Compound, Space group, System, Functional, Remark, Result
hexagonal HfTaN2, P-6m2, -, GGA-PBEsol, -, "near-Fermi-level density of states (DOS, window half-width ≈ 0.2 eV) 0.322 states/eV per atom; average v_F 4.951 10⁵ m/s"
rock-salt titanium nitride, Fm-3m, -, WC, -, "near-Fermi-level density of states (DOS, window half-width ≈ 0.2 eV) 0.410 states/eV per atom; average v_F 7.205 10⁵ m/s"
orthorhombic Ti3CN2, Immm, under biaxial strain of +1.2% in the (010) plane, WC, -, "near-Fermi-level density of states (DOS, window half-width ≈ 0.2 eV) 0.368 states/eV per atom"
alpha-Zr, P63/mmc, at 4 GPa, GGA-PBEsol, -, "near-Fermi-level density of states (DOS, window half-width ≈ 0.2 eV) 0.998 states/eV per atom; average v_F 3.536 10⁵ m/s; free-carrier plasma energy averaged over all directions 4.380 eV; bare in-plane plasma frequency ω_p,ab 4.171 eV; unscreened plasma frequency along c 4.770 eV; orientationally averaged ρλ figure of merit 11.46 10⁻¹⁶ Ω m²"
SrLi2Si2, I4/mmm, -, PBE+D3(BJ), -, "near-Fermi-level density of states (DOS, window half-width ≈ 0.2 eV) 0.376 states/eV per atom"
trigonal AgInAu2Sn, P3m1, under biaxial strain of +2.4% in the (10-10) plane, PBE+SOC, -, "near-Fermi-level density of states (DOS, window half-width ≈ 0.2 eV) 0.370 states/eV per atom"
MnFe3, R-3m, -0.5% biaxial strain in the (11-20) plane, GGA-PBEsol, -, "near-Fermi-level density of states (DOS, window half-width ≈ 0.2 eV) 1.149 states/eV per atom; average v_F 2.764 10⁵ m/s; spin polarization P close to the Fermi level 48.38 %; maximum site-projected spin moment 2.032 Bohr magnetons; E(ε) − E(0) 0.825 meV per atom; half-trace of the in-plane stress tensor (compression negative) -2.388 GPa"
VSSe, P63mc, -, DFT-LDA, -, "near-Fermi-level density of states (DOS, window half-width ≈ 0.2 eV) 0.771 states/eV per atom"
rhombohedral ordered Hf0.75Ti0.25N, R-3m, under biaxial strain of +3% in the (0001) plane, GGA-PBE, -, "near-Fermi-level density of states (DOS, window half-width ≈ 0.2 eV) 0.328 states/eV per atom"
trigonal ordered Mg0.5Cd0.5, P3m1, under biaxial strain of +4.5% in the (0001) plane, MS2, "doubtful: the k-mesh, or the interpolation on it, may be too coarse", "near-Fermi-level density of states (DOS, window half-width ≈ 0.2 eV) 0.398 states/eV per atom"
hexagonal Pt6GeSi2, P-6, +1% [0001] uniaxial strain, r2SCAN meta-GGA, -, "near-Fermi-level density of states (DOS, window half-width ≈ 0.2 eV) 0.199 states/eV per atom; E(ε) − E(0) 0.427 meV per atom; stress along the uniaxial loading direction (positive for tension) 0.907 GPa"
MnPTe3, -, "2D sheet, strained +3% along both in-plane axes", GGA-PBEsol, -, "near-Fermi-level density of states (DOS, window half-width ≈ 0.2 eV) 0.802 states/eV per atom; spin polarization P close to the Fermi level -45.83 %; maximum site-projected spin moment 1.766 Bohr magnetons"
trigonal PbSiCSn, P3m1, -, r2SCAN meta-GGA, -, "near-Fermi-level density of states (DOS, window half-width ≈ 0.2 eV) 0.292 states/eV per atom; average v_F 8.254 10⁵ m/s"
orthorhombic Fe5Ni, Cmmm, under biaxial strain of -1.5% in the (001) plane, GGA-PBE, -, "near-Fermi-level density of states (DOS, window half-width ≈ 0.2 eV) 0.877 states/eV per atom; spin polarization P close to the Fermi level -49.66 %; maximum site-projected spin moment 2.602 Bohr magnetons; E(ε) − E(0) 6.076 meV per atom; half-trace of the in-plane stress tensor (compression negative) -5.300 GPa"
orthorhombic NiTaNbMo3, Cmm2, -, revPBE, -, "near-Fermi-level density of states (DOS, window half-width ≈ 0.2 eV) 0.745 states/eV per atom"
orthorhombic ordered TiGa0.5Al0.5, Pmmm, -, DFT-LDA, -, "near-Fermi-level density of states (DOS, window half-width ≈ 0.2 eV) 0.849 states/eV per atom"
rhombohedral PbHgF3, R3c, at the lattice parameters of CaHgF3, GGA-PBEsol, -, "near-Fermi-level density of states (DOS, window half-width ≈ 0.2 eV) 0.467 states/eV per atom"
cubic Ni7Au, Fm-3m, "[110], [001] shear strain component = +4.5%", GGA-PBEsol, -, "near-Fermi-level density of states (DOS, window half-width ≈ 0.2 eV) 1.665 states/eV per atom; spin polarization P close to the Fermi level -80.20 %; maximum site-projected spin moment 0.703 Bohr magnetons; E(ε) − E(0) 9.110 meV per atom; shearing stress 5.808 GPa"
hexagonal close-packed titanium, -, -, GGA-PBEsol, -, "near-Fermi-level density of states (DOS, window half-width ≈ 0.2 eV) 1.070 states/eV per atom"
wüstite (iron(II) oxide), -, under biaxial strain of +1% in the (001) plane, DFT-LDA, doubtful, "near-Fermi-level density of states (DOS, window half-width ≈ 0.2 eV) 0.974 states/eV per atom; spin polarization P close to the Fermi level -43.81 %"
orthorhombic ordered Ta0.5Nb0.5N, Pmm2, -, optB86b-vdW, -, "near-Fermi-level density of states (DOS, window half-width ≈ 0.2 eV) 0.061 states/eV per atom"
NaGaSSe, -, "2D sheet, at the lattice parameters of InGaSSe", BLYP, -, "near-Fermi-level density of states (DOS, window half-width ≈ 0.2 eV) 1.511 states/eV per atom"
trigonal Cu2AuIn2, P3m1, at the lattice parameters of Ni2AuIn2, r2SCAN meta-GGA, -, "near-Fermi-level density of states (DOS, window half-width ≈ 0.2 eV) 0.230 states/eV per atom"
orthorhombic NbSi2C2Sn, Imm2, under 3 GPa, DFT-LDA, -, "near-Fermi-level density of states (DOS, window half-width ≈ 0.2 eV) 0.461 states/eV per atom"